First-principles data

At the PBEsol level, AgCu2Sn (space group Pmn2_1) (biaxial ε∥ = -1%, (001) plane) (remark: doubtful) shows an E_strain of 1.647 meV/atom.